DFT results

HISS run on baddeleyite-type HfO₂, Na_Hf defect, net magnetization 1 μB (q = -2), 0 μB (q = -3) (remark: one charge is never the lowest (negative U); the host also self-traps holes; such barriers missed their lab check, and real ones can be far lower) finished: Marcus barrier for hole capture in charge state -3 = 0.01 eV